rev-vdW-DF2 run on Cu in place of one Mo atom 4.6 Å below the Mo(100) surface (remark: this method missed its lab check on pure metals) finished: substitution energy (Cu taken from solid Cu, Mo returned to solid Mo) = 1.29 eV
BEEF-vdW on rescaled rev-vdW-DF2 geometries run on substitutional Al at the Si site 5.0 Å below the Si/Ti-terminated TiSi(210) surface, axes b < c < a (remark: the same calculation in rev-vdW-DF2 missed its lab check on pure metals) finished: substitution energy (Al taken from solid Al, Si returned to solid Si) = 0.92 eV
RPBE on rescaled rev-vdW-DF2 geometries run on substitutional F at the Co site 3.8 Å below the Co/Si-terminated CoSi2(110) surface, F moves off-site on relaxation (remark: the same calculation in rev-vdW-DF2 missed its lab check on pure metals) finished: substitution energy (F taken from gaseous HF minus ½ H2, Co returned to ferromagnetic solid Co) = 2.77 eV
rev-vdW-DF2 run on Hf in place of one Si atom in the top plane of the Si-terminated tetragonal MoSi2(112) surface (remark: this method missed its lab check on pure metals) finished: substitution energy (Hf taken from solid Hf, Si returned to solid Si) = -0.03 eV, segregation energy (from the like site 4.4 Å deep, negative if this site is favored) = -1.10 eV
r2SCAN+rVV10 on rescaled rev-vdW-DF2 geometries run on substitutional germanium impurity on a host site 2.3 Å below the stepped (10-15) face of ruthenium (remark: the same calculation in rev-vdW-DF2 missed its lab check on pure metals) finished: substitution energy (Ge taken from solid Ge, Ru returned to solid Ru) = -0.23 eV, segregation energy (from the like site 3.9 Å deep, negative if this site is favored) = -0.37 eV
BEEF-vdW on rescaled rev-vdW-DF2 geometries run on TaSi2(10-12) slab with one In atom substituted at the Ta site 3.3 Å below its Si-terminated surface (remark: the same calculation in rev-vdW-DF2 missed its lab check on pure metals) finished: substitution energy (In taken from gaseous InH3 minus 3/2 H2, Ta returned to solid Ta) = 2.11 eV, segregation energy (from the like site 4.2 Å deep, negative if this site is favored) = -0.51 eV
rev-vdW-DF2 run on Cl in place of one N atom 4.8 Å below the N-terminated ε-TaN(10-11) surface (remark: this method missed its lab check on pure metals) finished: substitution energy (Cl taken from gaseous HCl minus ½ H2, N returned to gaseous NH3 minus 3/2 H2) = 5.69 eV
BEEF-vdW on rescaled rev-vdW-DF2 geometries run on Ge-doped stepped Ir(211) (one substitutional dopant in the top plane) (remark: the same calculation in rev-vdW-DF2 missed its lab check on pure metals) finished: substitution energy (Ge taken from solid Ge, Ir returned to solid Ir) = -1.79 eV, segregation energy (from the like site 4.6 Å deep, negative if this site is favored) = -2.35 eV
RPBE on r2SCAN geometries run on Ru-site Cu in amorphous Ru70Ta30, site-averaged (remark: not checked against measurements; a learned potential made the glass) finished: substitution energy (against bulk Cu and bulk Ru) = 0.37 eV
rev-vdW-DF2 run on substitutional Ti at the Ni site 1.6 Å below the Ni/Si-terminated NiSi(010) surface, shortest axis b, longest axis c (remark: this method missed its lab check on pure metals; a host atom moved far off its site) finished: substitution energy (Ti taken from solid Ti, Ni returned to ferromagnetic solid Ni) = 0.49 eV, segregation energy (from the like site 5.0 Å deep, negative if this site is favored) = -0.86 eV
BEEF-vdW on rescaled rev-vdW-DF2 geometries run on Ti in place of one Si atom 3.1 Å below the Si-terminated C54-TiSi2(111) surface, axes a < b < c (remark: the same calculation in rev-vdW-DF2 missed its lab check on pure metals; the clean surface is partly reconstructed) finished: substitution energy (Ti taken from solid Ti, Si returned to solid Si) = 0.33 eV, segregation energy (from the like site 4.4 Å deep, negative if this site is favored) = -0.47 eV
r2SCAN+rVV10 on rescaled rev-vdW-DF2 geometries run on single platinum solute atom on a substitutional site 1.2 Å below the (110) surface of rhodium (remark: the same calculation in rev-vdW-DF2 missed its lab check on pure metals) finished: substitution energy (Pt taken from solid Pt, Rh returned to solid Rh) = -0.19 eV, segregation energy (from the like site 5.2 Å deep, negative if this site is favored) = -0.13 eV
rev-vdW-DF2 run on single hydrogen solute atom on a substitutional site 4.4 Å below the (110) surface of tungsten, H sits at the side of the vacancy, whose formation is included (remark: this method missed its lab check on pure metals) finished: substitution energy (H taken from gaseous ½ H2, W returned to solid W) = 3.01 eV
rev-vdW-DF2 run on δ-Ni2Si(100) slab in which one Ni atom 3.8 Å below the Ni-terminated surface is replaced by Ru, shortest axis b, longest axis c (remark: this method missed its lab check on pure metals; the clean slab may be magnetic) finished: substitution energy (Ru taken from solid Ru, Ni returned to ferromagnetic solid Ni) = 0.47 eV
r2SCAN+rVV10 on rescaled rev-vdW-DF2 geometries run on Si in place of one Al atom 2.1 Å below the Al/Ru-terminated RuAl(110) surface (remark: the same calculation in rev-vdW-DF2 missed its lab check on pure metals; the slab may have a lower magnetic state) finished: substitution energy (Si taken from solid Si, Al returned to solid Al) = -0.39 eV, segregation energy (from the like site 4.2 Å deep, negative if this site is favored) = 0.03 eV
RPBE on rescaled rev-vdW-DF2 geometries run on IrSi(011) slab with one Ru atom substituted at the Ir site 3.5 Å below its Si-terminated surface, shortest axis b, longest axis c (remark: the same calculation in rev-vdW-DF2 missed its lab check on pure metals) finished: substitution energy (Ru taken from solid Ru, Ir returned to solid Ir) = 0.37 eV
RPBE on rescaled rev-vdW-DF2 geometries run on one S atom in Pt(111) (substitutional site, top surface layer), S moves off-site on relaxation (remark: the same calculation in rev-vdW-DF2 missed its lab check on pure metals; metastable, as the impurity lies lower away from the site) finished: substitution energy (S taken from gaseous H2S minus H2, Pt returned to solid Pt) = -0.12 eV, segregation energy (from the like site 4.6 Å deep, negative if this site is favored) = -1.40 eV
BEEF-vdW on rescaled rev-vdW-DF2 geometries run on one platinum atom incorporated on the iridium sublattice of IrAl at 2.3 Å below the Al/Ir-terminated (110) face (remark: the same calculation in rev-vdW-DF2 missed its lab check on pure metals) finished: substitution energy (Pt taken from solid Pt, Ir returned to solid Ir) = -0.06 eV, segregation energy (from the like site 4.4 Å deep, negative if this site is favored) = -0.32 eV
rev-vdW-DF2 run on Ti-substituted NiSi2(111) (Si-terminated, one Si → Ti, site depth 3.0 Å) (remark: this method missed its lab check on pure metals) finished: substitution energy (Ti taken from solid Ti, Si returned to solid Si) = -0.77 eV, segregation energy (from the like site 4.6 Å deep, negative if this site is favored) = -0.20 eV
rev-vdW-DF2 run on W in place of one Si atom in the top plane of the Si-terminated NbSi2(10-12) surface, W relaxes off the site (remark: this method missed its lab check on pure metals) finished: substitution energy (W taken from solid W, Si returned to solid Si) = 3.06 eV, segregation energy (from the like site 4.1 Å deep, negative if this site is favored) = 0.65 eV
RPBE on rescaled rev-vdW-DF2 geometries run on single sulfur solute atom on a substitutional site 5.4 Å below the (100) surface of copper (remark: the same calculation in rev-vdW-DF2 missed its lab check on pure metals) finished: substitution energy (S taken from gaseous H2S minus H2, Cu returned to solid Cu) = 1.06 eV
RPBE on rescaled rev-vdW-DF2 geometries run on As in place of one N atom in the top plane of the TiN(100) surface, As relaxes off the site (remark: the same calculation in rev-vdW-DF2 missed its lab check on pure metals) finished: substitution energy (As taken from gaseous AsH3 minus 3/2 H2, N returned to gaseous NH3 minus 3/2 H2) = -0.74 eV
RPBE on rescaled rev-vdW-DF2 geometries run on PtSi(011) slab with one O atom substituted at the Pt site 1.0 Å below its Si-terminated surface, off-site relaxation of O, indices for a cell with b < a < c (remark: the same calculation in rev-vdW-DF2 missed its lab check on pure metals) finished: substitution energy (O taken from gaseous H2O minus H2, Pt returned to solid Pt) = 0.76 eV, segregation energy (from the like site 4.0 Å deep, negative if this site is favored) = -0.87 eV
rev-vdW-DF2 run on single Ir-for-Cu substitution 1.0 Å under the terminating Al plane of θ-CuAl2(001) (remark: this method missed its lab check on pure metals) finished: substitution energy (Ir taken from solid Ir, Cu returned to solid Cu) = -1.86 eV, segregation energy (from the like site 3.5 Å deep, negative if this site is favored) = -0.15 eV